Task: estimate the r2SCAN meta-GGA result for O8P2Tl2Zr [P-3].
Answer: static relative permittivity 14.2

Task: estimate the r2SCAN meta-GGA result for NbPbSe2 [P63/mmc].
Answer: cell volume per atom 24.7 Å3/atom

Q: What does PBE0 give for CdO6V2 [C2/m]?
A: The net magnetic moment μ is 0.00 Bohr magnetons per atom.

Q: What does r2SCAN meta-GGA give for Ca5Ge2Tl [I4/mcm]?
A: The calculated VBM–CBM gap is 0.00 eV.

Task: estimate the r2SCAN meta-GGA result for BiNb3 [Pm-3n].
Answer: E_f -0.05 eV per atom

Task: estimate the r2SCAN meta-GGA result for CaCs2O4Si [Pca21].
Answer: cell volume per atom 19.5 Å3/atom

Q: What does GGA-PBEsol give for CHgTi3 [Pm-3m]?
A: The volumetric mass density is 8.10 g/cc and the electronic density of states at the Fermi level N(E_F) is 0.79 per eV per atom.

Q: What does r2SCAN meta-GGA give for LiAlSnS4 [I-4]?
A: The r2SCAN high-frequency relative permittivity is 4.62.

Task: estimate the r2SCAN meta-GGA result for GaGeSe [P-3m1].
Answer: electron effective mass m* 0.11 m_0

Q: What does r2SCAN meta-GGA give for PZr [R3m]?
A: The E_f is -1.51 eV per atom.

Q: What does the Wannier-Mott model (on r²SCAN's masses and permittivity) give for AlBCu2Se4 [I-4]?
A: The Wannier exciton Bohr radius a_X is 32.9 angstrom and the Wannier-Mott exciton binding energy is 0.028 eV.

Task: estimate the r2SCAN meta-GGA result for Cu2O2Sr [I41/amd].
Answer: largest principal effective mass of holes 5.21 m_0, separation ΔE between the top valence band and the next lower band at the hole band edge 0.00 eV, minimum vertical separation between the two lowest conduction bands near the CBM 0.00 eV and closest approach in energy of the top valence band to the next lower band around the VBM 0.00 eV